Simulation summary

CoN (F-43m) by rSCAN => density of electronic states g(E) within roughly 0.2 eV on either side of the Fermi level 0.695 states/eV per atom, average Fermi velocity 5.195 10⁵ m/s
V2MoRh (Fm-3m) by SG4 => lowest optical phonon frequency at Γ (imaginary shown as negative) 173.3 cm⁻¹
TaRu2Al3 (P4mm) by r²SCAN => formation enthalpy -0.61 eV per atom
CdSe (R3m), -2% uniaxial strain along [1-100] by r²SCAN => E(ε) − E(0) 1.503 meV atom⁻¹, stress along the uniaxial loading direction (positive for tension) -0.816 GPa
ZrW (Fd-3m) by HSE06 => average volume per atom 18.4 A^3/atom
PtPdTe4 (P2_1/c) by r2SCAN+rVV10 => ⟨dNN⟩ (Te site, 3-fold coordination) 2.734 Å
NbVAu8 (Cmmm) by PET-OMat-S (machine-learned potential) => formation enthalpy -0.06 eV per atom
RhNiMgIn (Pmmm) by HSE06 (remark: doubtful: the cell and its end members may not have kept one structure) => mixing enthalpy with respect to P4/mmm RhNiMg2 and P4/mmm RhNiIn2 -83.01 meV atom⁻¹
LiScRhAs (F-43m) by HSE06 => formation enthalpy -1.04 eV per atom
AgGeSeF (P4/nmm) by HSE06 (remark: doubtful: it includes the strain energy of another functional's geometry) => formation enthalpy -0.70 eV per atom
ordered Cd0.4Zn0.6S0.4Se0.6 (R3m), -1% biaxial strain in the (11-20) plane by Stillinger-Weber (force field) (remark: without LO-TO splitting) => top zone-centre optical mode 433 cm⁻¹
Y3AuCu2 (P4/mmm) by mBEEF => calculated energy band gap 0.00 eV
ordered WS0.5TeSe0.5 (Cm) by r2SCAN+rVV10 => average distance between Te and its 3 nearest neighbours 2.707 Å, average distance between Se and its 3 nearest neighbours 2.536 Å
MgRhGa (P-62m) by HSE06 => density of electronic states g(E) within roughly 0.2 eV on either side of the Fermi level 0.301 states/eV per atom
MoPAs (Cmc2_1), -2.25% biaxial strain in the (001) plane, other dimensions held by r²SCAN => lowest optical phonon frequency at Γ (imaginary shown as negative) 153.7 cm⁻¹
Hf2MoPt (Fm-3m) by HSE06 => density of electronic states g(E) within roughly 0.2 eV on either side of the Fermi level 0.259 states/eV per atom, average Fermi velocity 4.127 10⁵ m/s
W2Mo2Al3Pt (Cmm2) by OFR2 (remark: doubtful: it includes the strain energy of another functional's geometry) => formation enthalpy -0.16 eV per atom
ordered TiSnTe1.5S0.5Se2 (P1) by TASK => calculated energy band gap 0.67 eV
BaAu2InSn (I-4m2) by r²SCAN => product of resistivity and electron mean free path along the c direction 29.88 10⁻¹⁶ Ω m²
NiCN2 (P-6m2), at 4 GPa by LDA+U => maximum local spin moment 1.509 μ_B
YBiV2O8 (I-4m2) by LDA => formation enthalpy -2.71 eV per atom
RbLiZrF6 (P312) by GGA-PBEsol => static relative permittivity 6.2
ordered MnS0.25Te0.75 (R3m) by GAM (remark: not the ground state) => maximum local spin moment 4.534 μ_B
RhIr2 (I4/mmm), on the lattice of RhCu2 by GGA-PBEsol => phonon resistivity ρph perpendicular to c at room temperature 2.734 micro-ohm cm, c-axis ρe-ph at room temperature 3.430 micro-ohm cm, total EPC strength λ 0.298, conduction-electron mean free path at room temperature 13.67 nm
fergusonite LaNbO4 (C2/c), -2.4% biaxial strain in the (001) plane by GGA-PBEsol => static relative permittivity 22.2; vs experimental value: unstrained LaNbO4 (C2/c): static permittivity = 19.3 (microwave dielectric ceramic)
ordered Mg0.4Cd0.6S0.6Se0.4 (R3m), +1.5% biaxial strain in the (0001) plane by HSE06 => lattice strain Δd/d0 of the (0001) planes -1.185 %
Zn3PtSn8 (Pm-3m) by optB88-vdW => average volume per atom 25.2 A^3/atom
Ti4MoRu3 (P4/mmm) by r²SCAN => density of electronic states g(E) within roughly 0.2 eV on either side of the Fermi level 0.553 states/eV per atom
CrAu3 (Pm-3m) by rSCAN => formation enthalpy -0.06 eV per atom
Cs2CaBr2I2 (I4/mmm) by LDA => electron band mass 0.31 mₑ
LaPtP (P-6m2) by r²SCAN => density of electronic states g(E) within roughly 0.2 eV on either side of the Fermi level 0.378 states/eV per atom, average Fermi velocity 3.200 10⁵ m/s
Sc2O2S (P-3m1) by GGA-PBEsol => electron band mass 0.78 mₑ